DFT results

a 2-atom Mg cluster on bare α-Al2O3(0001), lowest form found, unreacted with the surface
functional: r2SCAN+rVV10
remark: this method missed its lab check
Eb/n relative to isolated adatoms (positive = attractive): -0.13 eV
dissociation energy for loss of one atom as an isolated adatom: -0.27 eV
formation energy per atom with respect to bulk metal: 0.25 eV
energy released per atom on forming the adsorbed cluster from free gas-phase atoms (positive if exothermic): 1.57 eV

4-atom Mn cluster on the Cu(111) surface, lowest-energy structure found, unreacted with the surface
functional: RPBE
remark: the same calculation in r2SCAN+rVV10 missed its lab check
Eb/n relative to isolated adatoms (positive = attractive): 0.24 eV
dissociation energy for loss of one atom as an isolated adatom: 0.40 eV
energy released per atom on forming the adsorbed cluster from free gas-phase atoms (positive if exothermic): 2.28 eV
energy to split into supported clusters of 2 and 2 atoms: 0.85 eV

Pt_5/TiN(111)-Ti (clean surface, Ti-terminated), lowest-energy structure found, unreacted with the surface
functional: RPBE
remark: the same calculation in r2SCAN+rVV10 missed its lab check; a larger cell may hold a lower, longer shape; the slab's magnetism may be an artefact
Eb/n relative to isolated adatoms (positive = attractive): 0.10 eV
dissociation energy for loss of one atom as an isolated adatom: 0.15 eV
formation energy per atom with respect to bulk metal: -1.44 eV
energy released per atom on forming the adsorbed cluster from free gas-phase atoms (positive if exothermic): 6.27 eV
energy to split into supported clusters of 3 and 2 atoms: 0.29 eV

2-atom Ta cluster on H-passivated Si(111) with one H per surface Si atom, lowest-energy configuration found, surface reaction allowed
functional: HSE06+D3(BJ)//r2SCAN+rVV10
remark: the same calculation in r2SCAN+rVV10 missed its lab check; it reacts with the surface, and a lower structure may well be missing
Eb/n relative to isolated adatoms (positive = attractive): 0.80 eV
energy released per atom on forming the adsorbed cluster from free gas-phase atoms (positive if exothermic): 5.44 eV